PBEsol at r2SCAN's lattice run on BN (F-43m, cubic), C_B, defect charge -1, Cs point symmetry finished: mean C–N distance (defect C to 3 N neighbours) = 1.480 Å